DFT-r2SCAN predicts that the gadolinium tin oxide Gd5Sn3O [I4/mcm] has a Sn 5p PDOS per atom integrated over occupied states of 3.1, a centroid of the occupied Sn 5p PDOS (EF = 0) of -2.00 eV, an O 2p PDOS per atom integrated over occupied states of 4.8 and a centroid of the occupied O 2p PDOS (EF = 0) of -5.56 eV.
DFT-r2SCAN predicts that the lithium strontium lanthanum sulfide LiSrLaS3 [Pnma] has a La 5d PDOS per atom integrated over occupied states of 1.8, a La 4f PDOS per atom integrated over occupied states of 0.2, an occupied La 4f band center relative to the valence band maximum of -1.13 eV, a S 3p PDOS per atom integrated over occupied states of 5.1 and an occupied S 3p band center relative to the valence band maximum of -1.57 eV.
DFT-r2SCAN predicts that KLi3GeS4 [P-1] has a K 3p PDOS per atom integrated over occupied states of 6.0, an occupied K 3p band center relative to the valence band maximum of -12.81 eV, a Ge 4s PDOS per atom integrated over occupied states of 1.2, an occupied Ge 4s band center relative to the valence band maximum of -9.42 eV, a Ge 4p PDOS per atom integrated over occupied states of 2.2 and a S 3p PDOS per atom integrated over occupied states of 5.0.
DFT-r2SCAN gives MnFeCoGe [F-43m] a Ge 4s PDOS per atom integrated over occupied states of 1.4, a centroid of the occupied Ge 4s PDOS (EF = 0) of -10.02 eV, a Ge 4p PDOS per atom integrated over occupied states of 3.2 and a centroid of the occupied Ge 4p PDOS (EF = 0) of -4.58 eV.
r²SCAN+rVV10 predicts that the barium strontium indium arsenide BaSr2In2As4 [C2/m] has a Ba 5p PDOS per atom integrated over occupied states of 6.0, an occupied Ba 5p band center relative to the valence band maximum of -13.49 eV, an In 5s PDOS per atom integrated over occupied states of 1.2, an occupied In 5s band center relative to the valence band maximum of -6.19 eV, an In 5p PDOS per atom integrated over occupied states of 1.8 and an As 4s PDOS per atom integrated over occupied states of 1.7.
DFT-r2SCAN predicts that the nickel indium antimonide Ni9In2Sb [P4/mmm] has a Sb 5s PDOS per atom integrated over occupied states of 1.6, a centroid of the occupied Sb 5s PDOS (EF = 0) of -10.83 eV, a Sb 5p PDOS per atom integrated over occupied states of 3.5 and a centroid of the occupied Sb 5p PDOS (EF = 0) of -5.35 eV.
DFT-r2SCAN predicts that the hafnium niobium aluminum carbide Hf3NbAl2C2 [P3m1] has a Hf 5d PDOS per atom integrated over occupied states of 2.9, a centroid of the occupied Hf 5d PDOS (EF = 0) of -2.71 eV, a Nb 4d PDOS per atom integrated over occupied states of 4.1, a centroid of the occupied Nb 4d PDOS (EF = 0) of -2.73 eV, an Al 3p PDOS per atom integrated over occupied states of 2.2 and a centroid of the occupied Al 3p PDOS (EF = 0) of -2.41 eV.
DFT-r2SCAN gives the vanadium aluminum tin carbide V4AlSnC2 [P-6m2] a Sn 5p PDOS per atom integrated over occupied states of 2.8, a C 2p PDOS per atom integrated over occupied states of 3.3 and a centroid of the occupied C 2p PDOS (EF = 0) of -4.61 eV.
DFT-r2SCAN gives Y2Fe6Ge3 [P-62m] a Ge 4p PDOS per atom integrated over occupied states of 3.3 and a centroid of the occupied Ge 4p PDOS (EF = 0) of -3.05 eV.
DFT-r2SCAN predicts that CaRhSb2 [P4/nmm] has a Rh 4d PDOS per atom integrated over occupied states of 8.5, a centroid of the occupied Rh 4d PDOS (EF = 0) of -2.85 eV, a Sb 5s PDOS per atom integrated over occupied states of 1.7, a centroid of the occupied Sb 5s PDOS (EF = 0) of -9.55 eV, a Sb 5p PDOS per atom integrated over occupied states of 3.7 and a centroid of the occupied Sb 5p PDOS (EF = 0) of -3.09 eV.
DFT-r2SCAN gives the Ti-Pd-Pt compound Ti6Pd5Pt [Cmmm] a Ti 3d PDOS per atom integrated over occupied states of 2.8, a centroid of the occupied Ti 3d PDOS (EF = 0) of -1.87 eV, a Pd 4d PDOS per atom integrated over occupied states of 9.2, a centroid of the occupied Pd 4d PDOS (EF = 0) of -3.86 eV, a Pt 5d PDOS per atom integrated over occupied states of 8.9 and a centroid of the occupied Pt 5d PDOS (EF = 0) of -4.16 eV.
DFT-r2SCAN gives the Ca-Pt-Sn compound CaPt2Sn2 [P2_1/m] a Pt 5d PDOS per atom integrated over occupied states of 9.1, a centroid of the occupied Pt 5d PDOS (EF = 0) of -3.58 eV, a Sn 5s PDOS per atom integrated over occupied states of 1.5, a centroid of the occupied Sn 5s PDOS (EF = 0) of -7.85 eV, a Sn 5p PDOS per atom integrated over occupied states of 2.9 and a centroid of the occupied Sn 5p PDOS (EF = 0) of -3.48 eV.
DFT-r2SCAN predicts that ζ-Cu10Sn3 [P6_3/m] has a Cu 3d PDOS per atom integrated over occupied states of 9.8, a centroid of the occupied Cu 3d PDOS (EF = 0) of -3.45 eV, a Sn 5s PDOS per atom integrated over occupied states of 1.5, a centroid of the occupied Sn 5s PDOS (EF = 0) of -8.34 eV, a Sn 5p PDOS per atom integrated over occupied states of 3.4 and a centroid of the occupied Sn 5p PDOS (EF = 0) of -4.14 eV.
DFT-r2SCAN predicts that the Ba-Au-Sn compound Ba3Au4Sn4 [Immm] has a Sn 5p PDOS per atom integrated over occupied states of 3.2 and a centroid of the occupied Sn 5p PDOS (EF = 0) of -2.38 eV.
r²SCAN+rVV10 gives Sn2SiF8 [C2/m] a F 2p PDOS per atom integrated over occupied states of 5.6 and an occupied F 2p band center relative to the valence band maximum of -4.09 eV.
DFT-r2SCAN predicts that GdY3(PO4)4 [Cm] has a Gd 5d PDOS per atom integrated over occupied states of 1.2, an occupied Gd 5d band center relative to the valence band maximum of -3.34 eV, a Gd 4f PDOS per atom integrated over occupied states of 7.1, an occupied Gd 4f band center relative to the valence band maximum of -1.93 eV, an Y 4d PDOS per atom integrated over occupied states of 1.1 and an occupied Y 4d band center relative to the valence band maximum of -3.32 eV.
DFT-r2SCAN gives the La-Zn-Ga compound La5Zn5Ga2 [C2/m] a La 5d PDOS per atom integrated over occupied states of 2.5, a centroid of the occupied La 5d PDOS (EF = 0) of -1.51 eV, a La 4f PDOS per atom integrated over occupied states of 0.1, a centroid of the occupied La 4f PDOS (EF = 0) of -1.04 eV, a Zn 3d PDOS per atom integrated over occupied states of 9.9 and a centroid of the occupied Zn 3d PDOS (EF = 0) of -7.20 eV.
r²SCAN+rVV10 predicts that Cs2P2S6 [Immm] has a Cs 5p PDOS per atom integrated over occupied states of 6.0, an occupied Cs 5p band center relative to the valence band maximum of -7.15 eV, a P 3p PDOS per atom integrated over occupied states of 2.8, a S 3p PDOS per atom integrated over occupied states of 4.6 and an occupied S 3p band center relative to the valence band maximum of -2.09 eV.
DFT-r2SCAN gives the Mn-Ni-Al compound Mn3Ni4Al [I4/mmm] a Mn 3d PDOS per atom integrated over occupied states of 5.6, a centroid of the occupied Mn 3d PDOS (EF = 0) of -3.01 eV, a Ni 3d PDOS per atom integrated over occupied states of 8.8, a centroid of the occupied Ni 3d PDOS (EF = 0) of -2.67 eV, an Al 3p PDOS per atom integrated over occupied states of 2.8 and a centroid of the occupied Al 3p PDOS (EF = 0) of -4.10 eV.
DFT-r2SCAN predicts that fluorite-type PtIn2 has a Pt 5d PDOS per atom integrated over occupied states of 9.0, a centroid of the occupied Pt 5d PDOS (EF = 0) of -3.49 eV, an In 5s PDOS per atom integrated over occupied states of 1.1, a centroid of the occupied In 5s PDOS (EF = 0) of -5.92 eV, an In 5p PDOS per atom integrated over occupied states of 1.9 and a centroid of the occupied In 5p PDOS (EF = 0) of -3.60 eV.
DFT-r2SCAN gives LaRhCuSn2 [P4/nmm] a Cu 3d PDOS per atom integrated over occupied states of 9.7, a centroid of the occupied Cu 3d PDOS (EF = 0) of -3.51 eV, a Sn 5s PDOS per atom integrated over occupied states of 1.4, a centroid of the occupied Sn 5s PDOS (EF = 0) of -7.76 eV, a Sn 5p PDOS per atom integrated over occupied states of 2.8 and a centroid of the occupied Sn 5p PDOS (EF = 0) of -3.08 eV.
DFT-r2SCAN predicts that the Y-In-Sn compound Y2In3Sn3 [Pmmm] has a Sn 5s PDOS per atom integrated over occupied states of 1.4, a centroid of the occupied Sn 5s PDOS (EF = 0) of -7.16 eV, a Sn 5p PDOS per atom integrated over occupied states of 2.5 and a centroid of the occupied Sn 5p PDOS (EF = 0) of -3.10 eV.
r²SCAN+rVV10 gives Li2InSbI6 [R-3] an I 5p PDOS per atom integrated over occupied states of 5.4 and an occupied I 5p band center relative to the valence band maximum of -2.62 eV.
DFT-r2SCAN predicts that the lanthanum palladium phosphide LaPdP [P-6m2] has a La 5d PDOS per atom integrated over occupied states of 2.0, a centroid of the occupied La 5d PDOS (EF = 0) of -3.07 eV, a La 4f PDOS per atom integrated over occupied states of 0.2, a centroid of the occupied La 4f PDOS (EF = 0) of -2.23 eV, a Pd 4d PDOS per atom integrated over occupied states of 9.2 and a centroid of the occupied Pd 4d PDOS (EF = 0) of -3.71 eV.